Calculated properties

r2SCAN meta-GGA run on potassium aluminum molybdate (space group P-3m1) finished: crystal density = 3.42 g/cc, energy relative to competing phases = -15 meV/atom, cohesive energy of the solid = 5.64 eV atom⁻¹ [observed: density 3.4 g/cm³ (X-ray density)]
r2SCAN meta-GGA run on KLaCo4As4 (space group P4/mmm) finished: heat of formation = -0.5 eV atom⁻¹
r2SCAN meta-GGA run on LiCeRu (space group Pnma) finished: net spin moment = 0.0 μB/atom
r2SCAN meta-GGA run on Rb5KO3 (space group Amm2) finished: heat of formation = -1.0 eV atom⁻¹